Calculated properties

* Ba2La2ZnW2O12 (R-3), neutral W interstitial, 38-atom cell: r2SCAN greatest distance moved by any host atom 0.295 Å